Simulation summary

crystal & space group & system & functional & remark & result & experiment \\
\hline
tetragonal NiTa$_{4}$ & I4/m & - & DFT (r2SCAN) & - & V/N 16.7 Å^3/atom & - \\
tetragonal MnYSb$_{2}$ & P4/nmm & - & PET-OMat-S (machine-learned potential) & - & isotropic shear modulus μ (Hill approximation) 33.42 GPa; VRH-averaged elastic modulus E 81.35 GPa; polycrystalline Poisson's ratio ν (Hill average) 0.217; polycrystalline longitudinal elastic wave velocity v$_{l}$ 3.708 km s⁻¹; v$_{t}$ (polycrystal) 2.229 km s⁻¹; Debye temperature (elastic) 254.8 K & - \\
tetragonal zinc telluride & P4$_{2}$/mnm & +3% shear, axes [110] and [001] & DFT (r2SCAN) & - & absorption edge at α = 10 μm⁻¹ 2.923 eV; reflectivity R(λ = 589 nm) 27.54 %; index of refraction at 589 nm 3.204; optical constant k at λ = 589 nm 0.121; index of refraction at 193 nm 1.619; optical constant k at λ = 193 nm 2.469 & unstrained ZnTe (cubic, F-43m): refractive index 2.684 (at 10000 nm) \\
Pb6CdSnSe8 & P2/m & -1% uniaxial strain along [100] & hybrid DFT (HSE06) & - & maximum first-shell Se–neighbour separation r$_{max}$ 3.165 Å; ⟨ε$_{⊥}$⟩ 0.321 % & - \\
cubic ordered ScAs$_{0.5}$Sb$_{0.5}$ & Fd-3m & - & revTPSS & doubtful: it includes the strain energy of another functional's geometry & energy relative to the ordered P4/mmm structure -48.90 meV per atom & - \\
orthorhombic cadmium metavanadate & Amm2 & - & DFT (PBEsol) & - & theoretical band-gap energy 1.54 eV & - \\
tetragonal V$_{7}$Ta & I4/mmm & - & OFR2 & - & density of states N(E) averaged over approximately E$_{F}$ ± 0.2 eV 1.761 states/eV per atom & - \\
orthorhombic Al$_{2}$In$_{2}$NAs$_{3}$ & Pmm2 & - & DFT (r2SCAN) & - & crystallographic density D$_{x}$ 5.008 g/cc; mean distance to the closest neighbouring atom 2.256 Å; unit-cell parameter a 4.003 Å; cell parameter along the b axis 7.909 Å; c lattice constant 5.472 Å; mean bond length between the As site and its 4 nearest neighbours 2.535 Å & - \\
Au3Ag7 & C2/m & - & mBEEF & doubtful: it includes the strain energy of another functional's geometry & ΔE$_{f}$ -0.06 eV atom⁻¹ & - \\
InGaPSb & P2221 & - & SCAN & doubtful: it includes the strain energy of another functional's geometry & ΔE$_{f}$ -0.19 eV atom⁻¹ & - \\
rhombohedral ZnHgPb$_{2}$S$_{4}$ & R3m & - & hybrid DFT (HSE06) & - & ΔE$_{f}$ -0.42 eV atom⁻¹ & - \\
tetragonal Sc$_{2}$Sr$_{3}$O$_{6}$ & I4/mmm & +4.5% shear, axes [100] and [001] & rigid-ion Morse (force field) & - & strain-induced change in total energy 3.233 meV per atom; shear component of the stress tensor 1.488 GPa & - \\
cubic GaCo$_{2}$Ge & Fm-3m & - & WC & - & net magnetic moment μ 0.29 Bohr magnetons per atom & - \\
BaCuBiS3 & P21/m & +1.5% uniaxial strain along [010], other dimensions held & MACE-MPA-0 (machine-learned potential) & - & strain-induced change in total energy 1.555 meV per atom; axial stress under uniaxial loading (tensile positive) 1.256 GPa & - \\
tetragonal Ni$_{2}$CoTa & I4/mmm & - & DFT (PBEsol) & - & ΔE$_{f}$ -0.31 eV atom⁻¹ & - \\
orthorhombic ruthenium monophosphide & Immm & - & r2SCAN+SOC & - & density of states N(E) averaged over approximately E$_{F}$ ± 0.2 eV 0.378 states/eV per atom; avg. Fermi velocity v$_{F}$ 5.600 10⁵ m/s & - \\
tetragonal Pb$_{3}$GeSe$_{4}$ & I4/mmm & lattice fixed to that of Pb$_{3}$SnSe$_{4}$ & GW (G0W0@r2SCAN) & - & theoretical band-gap energy 0.82 eV & - \\
tetragonal PdCsC$_{2}$N$_{2}$Br & I4/mmm & - & hybrid DFT (HSE06) & - & V/N 26.8 Å^3/atom & - \\
monoclinic CdLi$_{2}$GeS$_{3}$Se & Cm & - & HSEsol & - & theoretical band-gap energy 3.01 eV & - \\
WSnPtS6 & P3m1 & on the lattice of VSnPtS6 & DFT-LDA & - & density of states N(E) averaged over approximately E$_{F}$ ± 0.2 eV 0.195 states/eV per atom & - \\
Mn2Fe3Pd2 & I4mm & on the lattice of Mn2Fe3Ni2 & PBEsol+DMFT & - & theoretical band-gap energy 0.00 eV & - \\
C2H6Zn & P21/c & at 4 GPa & rVV10 & without LO-TO splitting & highest phonon wavenumber at q = 0 (without LO–TO splitting) 3077 cm^-1 & - \\
cubic titanium trialuminide & - & uniaxially strained by -1% along [110] & DFT (PBEsol) & - & min. optical phonon freq. at Γ (imag. as negative) 262.7 cm^-1 & - \\
tetragonal Sn$_{3}$U & P4/mmm & (110) biaxial strain, ε = +1.5% & hybrid DFT (HSE06) & - & density of states N(E) averaged over approximately E$_{F}$ ± 0.4 eV 0.440 states/eV per atom & - \\